indium gallium oxide (amorphous, 1 In per 1 Ga), In atom (with a share of the trapped electrons; neighbours O at 2.18, 2.20, 2.27 and 2.33 Å; nearest metal Ga at 2.60 Å; 2.45 Å from the defect) at interstitial H (charge -1; as a hydroxyl; nearest metals In at 2.4 Å, Ga at 2.6 Å, In at 2.8 Å, Ga at 3.1 Å and Ga at 3.3 Å) by r2SCAN meta-GGA (remark: a learned potential made the glass; metals trap two of the electrons, and in HSE06 such forms are almost never as stable as charge +1) → change in s-orbital occupation in the atomic sphere relative to the same atom in the defect-free structure 0.11
the gas-phase dissociative ionization e⁻ + CoCl2(thf) → CoCl2 + THF⁺ + 2 e⁻, thf: tetrahydrofuran by PBE0-D3(BJ)//ωB97X-D3(BJ) (remark: not checked against measurements) → minimum energy thermochemically required for the reaction at 0 K 10.04 eV
amorphous InGaZnO4 surface with 6.9 OH groups per nm², band of the Si-Cl stretch of Cl bonded to Si (mixed with the Si-Si stretch of Si bonded to three Cl and Si; the higher in wavenumber of 2 such; one mode per cell) at the reacting site after the step O-Si(SiCl3)Cl2* + H2O → O-Si(SiCl3)Cl(OH)* + HCl (earlier: Si2Cl6 binds at O-H and loses Cl as HCl; SiCl3 = trichlorosilyl), A_cell = 1.2 nm² by r2SCAN+rVV10 (remark: not checked against measurements; one small patch, and a learned potential made the glass; the product may have lower forms) → out-of-plane IR intensity per cell 9.0 km/mol
Zr-doped 2H-MoS2 (P63/mmc) with 4.17% of Mo sites substituted (7.7×10²⁰ cm⁻³), non-SOC calculation, bulk layered phase, ordered array of charge-neutral dopants, undoped lattice constants from r2SCAN+rVV10 by HSE06 on r2SCAN+rVV10 geometries (remark: not checked against measurements; one dopant per cell can't show mixed charge states) → free carriers per dopant in the host bands 0.00
aluminium nitride, Ga on the Al site paired with a N interstitial, C1-symmetric defect with net charge +3 by RPBE at r2SCAN's lattice (remark: the structure may be metastable in r2SCAN) → N–N bond length at the defect 1.143 Å
gaseous AsMe2(NEt2), name: (diethylamino)dimethylarsine by CCSD(T)//ωB97X-D3(BJ) (remark: not checked against measurements) → vertical IP 7.92 eV, adiabatic ionization potential 7.21 eV
amorphous Ga-Zn oxide (Ga:Zn = 1:2), O atom (bonded to 1 Ga and 3 Zn; 3.29 Å from the defect) at interstitial H (charge -1; as H on metal; nearest metals Zn at 1.7 Å, Zn at 1.8 Å, Zn at 2.7 Å, Zn at 3.0 Å and Zn at 3.3 Å) by r2SCAN meta-GGA (remark: not checked against measurements; a learned potential made the glass; usually not the lowest form at this charge; includes a lasting rearrangement of the glass; without the cell's charged background, about 0.2 eV higher per unit of positive charge; with the core hole its sign may differ) → ΔE_B(O 1s, initial state) with respect to the pristine-film O average -0.22 eV, initial-state contribution to the O 1s binding energy shift, referenced to the same atom with no defect present 0.14 eV
reaction SiH3Cl* → SiH3* + Cl* on Si-terminated CoSi2(111) precovered with 2.7 Me-amd per nm², 1.49 nm² cell, Me-amd: N,N'-dimethylacetamidinate by optB88-vdW//rev-vdW-DF2 (remark: the same calculation in rev-vdW-DF2 missed its lab check on clean surfaces' barriers; the layer has a lower arrangement that the search missed; any barrier to entering the layer is left out; the saddle is mainly another motion than the bond's breaking) → apparent activation energy relative to the gas-phase reactant 0.11 eV
hawleyite (cadmium(II) sulfide), Ba on the Cd site, chemical potentials referenced to the elemental phases by r2SCAN with HSE06 band edges (remark: not converged with the cell's size; not checked against measurements) → defect formation enthalpy with the Fermi energy at midgap -2.00 eV, thermodynamically stable charge state at E_F = E_VBM + E_g/2 0.00 e
stack of ZrO2 (monoclinic, (010) orientation) between TiN(001) electrodes with its oxygen content raised by 5.5 atoms/nm², Zr atom (bonded to 8 O at 2.10 to 2.53 Å; bonded to the added O; 2.9 Å into the monoclinic ZrO2(010) from the electrode's outer plane) at interstitial O (2.5 Å into the monoclinic ZrO2(010) from the electrode's outer plane) in a stack by PBEsol ΔSCF on r2SCAN geometries (remark: atoms' shifts narrowly missed their lab check; one small model of the interface; includes a wider rearrangement of the stack; atoms move off their sites; a final state screened by an electron from the metal, up to 1 eV under the poorly screened one; the oxide's binding energies are probably too high) → E_B^F(Zr 3d, solid) − E_B^V(Zr 3d, ZrF4 gas) -8.79 eV
anatase-phase TiO2 in which 1 In and 1 V replace Ti atoms in a cell of 16 formula units, lowest-energy configuration found, zero stress by DFT (PBEsol) (remark: the same calculation in r2SCAN+rVV10 missed its lab check; these methods wrongly put other TiO2 phases below rutile) → relative energy (rutile = 0) -39.3 meV per formula unit
dissociation of adsorbed HCHO into adsorbed CH2 and O on the Ir(111) surface precovered with 1.9 MeCp ligands per nm², lateral cell area: 1.61 nm² by harmonic transition-state theory on RPBE//rev-vdW-DF2 → 200 °C forward rate constant, log10(k/s⁻¹) 1.8, 300 °C forward rate constant, log10(k/s⁻¹) 3.8, 400 °C forward rate constant, log10(k/s⁻¹) 5.2
6-fold site of α-AlF3(01-12), reaction Al(HCOO)* + 2 F* → Al vacancy + AlF2(HCOO)(g) at a top Al atom (originally bonded to 6 F), A = 1.92 nm² per surface cell by RPBE//r2SCAN+rVV10 (remark: not checked against measurements) → desorption energy (E_des) of the etch product 3.63 eV
α-cristobalite SiO2(101) with 4.9 single silanols per nm², band of the S-H stretch of SH bonded to Hf (one mode per cell) at the reacting site after the step O-HfBr3* + H2S → O-HfBr2(SH)* + HBr (earlier: HfBr4 binds at O-H and loses Br as HBr), 1.6 nm² cell by HSE06-D3(BJ) (remark: the product may have lower forms) → mean bond distance of the stretching bonds 1.341 Å
HfSiO4 (I41/amd), N on O's site next to Ti on Hf's site, charge -1 by r2SCAN meta-GGA (remark: such values missed their lab check, which had only other elements; the frozen core may make Hf's shifts 10 to 20% too large) → initial-state Hf 4f BE shift vs. pristine bulk (one atom, 2.7 Å from defect center) -0.50 eV, initial-state Hf 4f BE shift vs. pristine bulk (one atom, 4.6 Å from defect center) -0.46 eV
amorphous oxide with a metal composition of In:Ga:Zn = 10:1:1, O atom (bonded to 4 In; 3.83 Å from the defect) at an O vacancy holding two H (charge +2; as one H on metal and a hydroxyl; the missing O was bonded to 2 In and 1 Ga; nearest metals Ga at 1.8 Å, In at 2.0 Å, In at 2.3 Å, In at 3.2 Å and In at 3.5 Å) by r2SCAN meta-GGA (remark: not checked against measurements; a learned potential made the glass; without the cell's charged background, about 0.2 eV higher per unit of positive charge; with the core hole its sign may differ) → ΔE_B(O 1s, initial state) with respect to the pristine-film O average -0.30 eV, initial-state contribution to the O 1s binding energy shift, referenced to the same atom with no defect present 0.10 eV
unsupported (010) thin film of brookite-phase TiO2 with 6 cation layers, HF adsorbed on both surfaces at 2 per 47 Å² each, indexed to lattice parameters 9.2, 5.4 and 5.1 Å by one-shot HSE06 on r2SCAN+rVV10 orbitals and geometries (remark: not checked against measurements) → surface formation energy (mean of both faces, relative to the crystal and free HF at 0 K) 0.0 J/m², E_ads per HF on the clean slab (negative if exothermic) -1.389 eV
As dangling bond (backed by two Ga and one Al) with Se in place of the As near the interface of Al2O3 on As-terminated GaAs(001), 1.0 Å deep in GaAs, measured from interface 2, its As-terminated (001) bottom face adjoining Al2O3 by HISS (remark: one site in one model; shallow levels aren't counted) → sole stable charge state within the GaAs band gap 0.00 e
cubic IrAl (Pm-3m), vacancy-mediated migration of Os, substitutional on the Ir site, paired with V_Ir by RPBE on r2SCAN geometries (remark: the same calculation in r2SCAN missed its lab check; an upper bound) → E_a for diffusion at constant c_v 5.39 eV
Ti diffusion along the Σ7 (0001) twist grain boundary in hcp Ru by r2SCAN meta-GGA (remark: this method missed its lab check) → vacancy-mediated migration barrier of substitutional Ti on Ru sites along [3-1-20], as an Ti–vacancy pair 1.96 eV, vacancy-mediated migration barrier of substitutional Ti on Ru sites along [-15-40], as an Ti–vacancy pair 1.96 eV
the gas-phase dissociative ionization e⁻ + Pt(C2Me2)(CO)2 → Pt(C2Me2)(CO)⁺ + CO + 2 e⁻, C2Me2: 2-butyne by B2GP-PLYP-D3(BJ)//ωB97X-D3(BJ) (remark: not checked against measurements) → minimum energy thermochemically required for the reaction at 0 K 9.58 eV
clean TiN(100) surface, one impact of a neutral 25 eV Ar atom, perpendicular impact, aimed 1.08 Å laterally from a surface N at the very top and 1.12 Å from a Ti atom 0.2 Å beneath the top, 0 K slab, at the instant of greatest force on the projectile by PBEsol on r2SCAN geometries (remark: not checked against measurements; one trajectory, not a mean) → relative potential energy (reference: substrate at rest, projectile far from the surface) 12.86 eV
tetragonal InAlP2 (P-4m2), interstitial Co by r2SCAN with HSE06 band edges (remark: a lower state may be missing) → highest thermodynamically stable charge state 2 e, q_min (lowest stable charge state) -1 e
indium zinc oxide (amorphous, 1 In per 3 Zn), O atom (neighbours Zn at 1.91 Å (which has 4 O), Zn at 1.93 Å (4 O), Zn at 1.96 Å (3 O), Zn at 2.01 Å (4 O); 5.97 Å from the defect) at an O vacancy holding one H (charge 0; as H on metal; the missing O was bonded to 4 Zn; nearest metals Zn at 1.9 Å, Zn at 2.1 Å, Zn at 2.1 Å, Zn at 2.7 Å and Zn at 3.3 Å) by LAK on r2SCAN geometries (remark: a learned potential made the glass; the structure isn't a minimum in HSE06; it may ionize in a larger cell; this form is never the stable one in HSE06) → integrated s spin density within the atom's PAW sphere 0.004 electrons, p spin population ρ_p inside the atom's PAW sphere 0.033 electrons